## adsorbate-free GaN(10-10), ordered monolayer of the phosphonic acid C6H2F5O3P (R-PO(OH)2 → RPO3H* + H*, R = pentafluorophenyl, H* on a surface anion)
r2SCAN+rVV10 on rev-vdW-DF2 geometries results
remark: not checked against measurements; a small difference, which magnifies errors; at one density or more, protons moved, so the layer isn't quite the equation's product
differential reaction energy per molecule from 2.43 to 3.04 molecules/nm² (negative = favorable): -6.6 eV
differential reaction energy per molecule from 3.04 to 4.06 molecules/nm² (negative = favorable): -2.0 eV

## bare Pd(111), ordered monolayer of the phosphonic acid C10H6F17O3P (R-PO(OH)2 → RPO3H* + ½ H2, R = 1H,1H,2H,2H-perfluorodecyl)
BEEF-vdW on rev-vdW-DF2 geometries results
remark: not checked against measurements; r2SCAN+rVV10's magnetism here may be an artefact; a small difference, which magnifies errors; at one density or more, without spin, though the layer may be magnetic
differential reaction energy per molecule from 2.54 to 3.05 molecules/nm² (negative = favorable): -1.7 eV

## bare rutile SnO2(110), ordered monolayer of the phosphonic acid C10H6F17O3P (R-PO(OH)2 → RPO3H* + H*, R = 1H,1H,2H,2H-perfluorodecyl, H* on a surface anion)
BEEF-vdW on rev-vdW-DF2 geometries results
remark: not checked against measurements; sensitive to the slab's thickness; a small difference, which magnifies errors; at one density or more, protons moved, so the layer isn't quite the equation's product
differential reaction energy per molecule from 1.86 to 2.33 molecules/nm² (negative = favorable): -4.2 eV

## clean Pt(111) single-crystal surface, ordered monolayer of the thiol C6H5F9S (R-SH → RS* + ½ H2, R = 1H,1H,2H,2H-perfluorohexyl)
optB88-vdW on rev-vdW-DF2 geometries results
remark: not checked against measurements; a small difference, which magnifies errors
differential reaction energy per molecule from 2.50 to 3.00 molecules/nm² (negative = favorable): -1.8 eV
differential reaction energy per molecule from 3.00 to 3.75 molecules/nm² (negative = favorable): -2.1 eV

## clean Ag(111) single-crystal surface, ordered monolayer of the thiol C6HF5S (R-SH → RS* + ½ H2, R = pentafluorophenyl)
BEEF-vdW on rev-vdW-DF2 geometries results
remark: not checked against measurements; without the metal adatoms that real thiolates bind; a small difference, which magnifies errors
differential reaction energy per molecule from 2.78 to 3.47 molecules/nm² (negative = favorable): -0.6 eV
differential reaction energy per molecule from 3.47 to 3.97 molecules/nm² (negative = favorable): 0.0 eV

## bare rutile TiO2(110), ordered monolayer of the phosphonic acid C12H11O3P (R-PO(OH)2 → RPO3H* + H*, R = biphenyl-4-yl, H* on a surface anion)
optB88-vdW on rev-vdW-DF2 geometries results
remark: not checked against measurements; sensitive to the slab's thickness; a small difference, which magnifies errors; at one density or more, not every molecule is bonded to the surface; at one density or more, protons moved, so the layer isn't quite the equation's product
differential reaction energy per molecule from 3.49 to 5.23 molecules/nm² (negative = favorable): -1.5 eV

## clean Mo(110) single-crystal surface, ordered monolayer of the carboxylic acid C19H38O2 (R-COOH → RCOO* + ½ H2, R = octadecyl)
optB88-vdW on rev-vdW-DF2 geometries results
remark: not checked against measurements; a small difference, which magnifies errors; at one density or more, a carboxylate has bent over, and binds through its carbon too
differential reaction energy per molecule from 4.09 to 4.77 molecules/nm² (negative = favorable): -4.3 eV

## bare Ta(110), ordered monolayer of the amine C6H7N (R-NH2 → RNH2*, R = phenyl)
optB88-vdW on rev-vdW-DF2 geometries results
remark: not checked against measurements; a small difference, which magnifies errors; at one density or more, not every molecule is bonded to the surface; at one density or more, a ring has leant over, and binds through its carbons
differential reaction energy per molecule from 3.72 to 4.35 molecules/nm² (negative = favorable): -1.7 eV
differential reaction energy per molecule from 4.35 to 5.21 molecules/nm² (negative = favorable): 2.5 eV

## bare RuAl(110), ordered monolayer of C6H6O (R-OH → RO* + ½ H2, R = phenyl)
rev-vdW-DF2 results
remark: not checked against measurements; r2SCAN+rVV10's magnetism here may be an artefact; a small difference, which magnifies errors; at one density or more, a ring has leant over, and binds through its carbons
differential reaction energy per molecule from 3.19 to 3.99 molecules/nm² (negative = favorable): -0.6 eV

## H-passivated Si(110) surface with one H per top-layer Si, ordered monolayer of the alkyne C8H6 (Si-H* + R-C≡CH → Si-CH=CHR*, R = phenyl)
r2SCAN+rVV10 on rev-vdW-DF2 geometries results
remark: not checked against measurements; a small difference, which magnifies errors
differential reaction energy per molecule from 3.19 to 4.79 molecules/nm² (negative = favorable): -2.7 eV

## bare (001) surface of the monoclinic polymorph of HfO<sub>2</sub>, ordered monolayer of the phosphonic acid C11H23O3P (R-PO(OH)2 → RPO3H* + H*, R = undec-10-enyl, H* on a surface anion)
optB88-vdW on rev-vdW-DF2 geometries results
remark: not checked against measurements; the surface may rebuild to a lower form; a small difference, which magnifies errors; at one density or more, includes a rearrangement of the surface; at one density or more, protons moved, so the layer isn't quite the equation's product
differential reaction energy per molecule from 2.53 to 3.79 molecules/nm² (negative = favorable): -4.4 eV

## bare β-Ga2O3(010), ordered monolayer of the carboxylic acid C11H5F17O2 (R-COOH → RCOO* + H*, R = 1H,1H,2H,2H-perfluorodecyl, H* on a surface anion)
rev-vdW-DF2 results
remark: not checked against measurements; the uncoated surface has a lower, rebuilt form; a small difference, which magnifies errors
differential reaction energy per molecule from 1.46 to 2.91 molecules/nm² (negative = favorable): -2.6 eV